{"formula": "HfTaWB2", "sg": "P4_2/mnm, no. 136", "xc": "r2SCAN", "calculated band gap E_g [eV]": 0.00}